Computed values

crystal; symmetry; case; functional; remark; result
rhombohedral La2AsTe; R3m, #160; -; HSE06; -; density of states within about 0.4 eV of the Fermi level 0.452 states/eV per atom
triclinic SrAg3Ga2; P-1, #2; -; HSE06; -; density of states within about 0.4 eV of the Fermi level 0.375 states/eV per atom
triclinic Ba2Ru7O18; P-1, #2; substitutional cobalt on the ruthenium site (site 3 of 4), 1 in 7; r2SCAN; doubtful; "density of states within about 0.4 eV of the Fermi level 0.310 states/eV per atom; spin polarisation near the Fermi level -10.91 %; net spin moment of the cell 5.032 μB; largest spin moment on one atom 1.451 μB"
tetragonal ScPd2Ni; P4/mmm, #123; -; HSE06; -; "density of states within about 0.4 eV of the Fermi level 0.419 states/eV per atom; spin polarisation near the Fermi level -60.99 %; largest spin moment on one atom 0.681 μB"
trigonal Sc6IrSb2; P31m, #157; neutral vacancy on the antimony sublattice, 27-atom cell; LDA; -; density of states within about 0.4 eV of the Fermi level 1.206 states/eV per atom
cubic Zn7Al; Fm-3m, #225; -; TM; -; density of states within about 0.4 eV of the Fermi level 0.310 states/eV per atom
orthorhombic LaPd4Al; Cmmm, #65; substitutional scandium on the lanthanum site, 1 in 6; PBEsol; -; density of states within about 0.4 eV of the Fermi level 0.381 states/eV per atom
trigonal HfZrAsP; P-3m1, #164; substitutional titanium on the hafnium site, 1 in 8; r2SCAN+SOC; -; density of states within about 0.4 eV of the Fermi level 0.280 states/eV per atom
Al; I4/mmm; Ir substituting for Al, 1.56% Ir; v2-sregTM; -; density of states within about 0.4 eV of the Fermi level 0.375 states/eV per atom
famatinite (Cu3SbS4); -; substitutional nitrogen on the sulfur site, 12.5% N; r2SCAN; -; density of states within about 0.4 eV of the Fermi level 0.401 states/eV per atom
Ni9Al2Ge; P4/mmm; -; r2SCAN; -; "density of states within about 0.4 eV of the Fermi level 0.594 states/eV per atom; spin polarisation near the Fermi level -45.58 %; largest spin moment on one atom 0.361 μB"
ZrV3C4; R-3m; O substituting for C (next to 6 V), 1 in 16; MS-PBEl; -; density of states within about 0.4 eV of the Fermi level 0.415 states/eV per atom
monoclinic HfZr2TaSe8; P2/m, #10; neutral vacancy on the selenium sublattice (next to 2 Hf and 1 Zr), 24-atom cell; rev-vdW-DF2; -; density of states within about 0.4 eV of the Fermi level 0.490 states/eV per atom
tetragonal W2RhCo; I4/mmm, #139; substitutional nickel on the rhodium site, 1 in 8; HSE06; -; density of states within about 0.4 eV of the Fermi level 0.383 states/eV per atom
IrO2; Pa-3; Br substituting for O, 12.5% Br; HISS; -; density of states within about 0.4 eV of the Fermi level 0.536 states/eV per atom
Hf4ZrN4; I4/m; -; BEEF-vdW; -; density of states within about 0.4 eV of the Fermi level 0.385 states/eV per atom
Ta5W2CN6; P3m1; O substituting for N (site 3 of 6), 4.17% O; r2SCAN+SOC; -; density of states within about 0.4 eV of the Fermi level 0.285 states/eV per atom
hexagonal Zr5Pb3; P6_3/mcm, #193; substitutional titanium on the zirconium site (8-fold site), 1 in 20; r2SCAN+SOC; -; density of states within about 0.4 eV of the Fermi level 0.666 states/eV per atom
monoclinic LaHfNbN3; P2_1/m, #11; neutral hafnium on the niobium site, 24-atom cell; HISS; -; density of states within about 0.4 eV of the Fermi level 0.213 states/eV per atom
hexagonal Y10In3Te3; P-62m, #189; neutral tellurium on the yttrium site (next to 3 In, 2 Te and 10 Y), 32-atom cell; PBEsol; -; density of states within about 0.4 eV of the Fermi level 0.857 states/eV per atom
BaAuGa; P213; neutral Ga vacancy, 24-atom cell; HSE06; -; density of states within about 0.4 eV of the Fermi level 0.453 states/eV per atom
orthorhombic ScCuGa2; Cmcm, #63; substitutional gold on the copper site, 1 in 8; r2SCAN+SOC; -; density of states within about 0.4 eV of the Fermi level 0.367 states/eV per atom
MnSbTe; -; neutral vacancy on the manganese sublattice in a sheet, 36-atom cell; HSE06; -; "density of states within about 0.4 eV of the Fermi level 0.399 states/eV per atom; spin polarisation near the Fermi level 5.28 %; net spin moment of the cell 33.73 μB; largest spin moment on one atom 3.700 μB"
delta-molybdenum mononitride; P6_3mc, #186; substitutional iridium on the molybdenum site (site 1 of 2), 4.17% Ir; HSE06; -; density of states within about 0.4 eV of the Fermi level 0.257 states/eV per atom
cubic Hf2MoPd; Fm-3m, #225; -; r2SCAN; -; density of states within about 0.4 eV of the Fermi level 0.460 states/eV per atom
orthorhombic LaScC; Pmmn, #59; neutral vacancy on the carbon sublattice, 36-atom cell; r2SCAN+SOC; doubtful: the average over energy may be far from the value at the Fermi level itself, and can even change the other way; density of states within about 0.4 eV of the Fermi level 0.852 states/eV per atom
Pt2Si; P31m; Cr substituting for Si (site 1 of 2), 1 in 9; MS-B86bl; -; "density of states within about 0.4 eV of the Fermi level 0.329 states/eV per atom; spin polarisation near the Fermi level 27.89 %; net spin moment of the cell 2.796 μB; largest spin moment on one atom 2.716 μB"
tetragonal ZrNbRu2; P4/mmm, #123; substitutional hafnium on the zirconium site, 1 in 8; HSE06; -; density of states within about 0.4 eV of the Fermi level 0.611 states/eV per atom
trigonal BaCa3Pd8; P3m1, #156; neutral nitrogen in an interstitial position, 36-atom cell; r2SCAN; -; density of states within about 0.4 eV of the Fermi level 0.389 states/eV per atom
triclinic AuTeH; P-1, #2; substitutional iodine on the tellurium site, 1 in 12; rVV10; -; density of states within about 0.4 eV of the Fermi level 0.147 states/eV per atom
orthorhombic NbWIr2; Pmmm, #47; neutral iridium on the tungsten site, 32-atom cell; r2SCAN; -; density of states within about 0.4 eV of the Fermi level 0.637 states/eV per atom
Hf5Ge3; P63/mcm; Nb substituting for Hf (8-fold site), 1 in 20; PBEsol; -; density of states within about 0.4 eV of the Fermi level 0.502 states/eV per atom